Calculated properties

Mo₂GaB₂ (space group P4/mbm, No. 127)
functional: r²SCAN
volume: 11 Å³/atom

MgAuGa (space group P6̄2m, No. 189)
functional: r²SCAN
density: 9.11 g/cm³
energy above competing phases: -34 meV/atom
cohesive energy: 3.10 eV/atom
states at Fermi level: 0.27 per eV per atom

Ba2AgAsSe (space group P63/mmc)
functional: r²SCAN+rVV10
density: 5.80 g/cm³
energy above competing phases: 3 meV/atom
cohesive energy: 4.20 eV/atom

ScHgB (space group R3̄m, No. 166)
functional: r²SCAN
energy of formation: -0.6 eV/atom